crystal, system, theory, remark, result
"TiN (100), bare", "MoCl5 adsorbed on a full inhibitor layer of octylphosphonic acid (bound by OctPO3H2 → PC8H18O3* + ½ H2; 5.0 per nm²), 1.78 nm² cell", transition-state theory on r²SCAN+rVV10, "not checked against measurements; the adsorbed precursor is ionized, so this holds only at about one per cell; with estimated vibrations", "molecular desorption activation energy from the local Arrhenius slope at 400 °C 1.11 eV; log10 A (s⁻¹), molecular desorption, 400 °C 16.8; log10(k_des/s⁻¹) for molecular desorption at 250 °C 6.2; log10(k_des/s⁻¹) for molecular desorption at 400 °C 8.6; log10(k_des/s⁻¹) for molecular desorption at 550 °C 10.1"
"methylated amorphous SiO2 (a model of SiOCH), with 2.8 Si-CH3 and 1.4 OH per nm², carrying the product of O-H* + Mo(NMe2)4 → O-Mo(NMe2)3* + HNMe2", "H2 adsorbed, 1.45 nm² cell", optB88-vdW//r²SCAN+rVV10, not checked against measurements; a bond of the adsorbed molecule is much longer than in the gas; one patch of a glass that a learned potential made; the slab may have a lower form, "molecular adsorption energy, E(surface + molecule) − E(surface) − E(molecule) -0.21 eV"